Formula, Case, Theory, Remark, Excess migration barrier over bulk for the easiest direction [eV], "Migration barrier in the easiest direction minus the bulk's, plus the segregation energy [eV]"
diffusion of the pair of substitutional P and a vacancy on Ti sites along the (113) twin boundary in C54 TiSi2, with a the shortest axis and c the longest, r²SCAN, "not checked against measurements; a path might leave an antisite behind; may depend on the cell's width; the defect's lowest form includes an antisite, and might come apart; a lower path may exist", 1.24, -3.33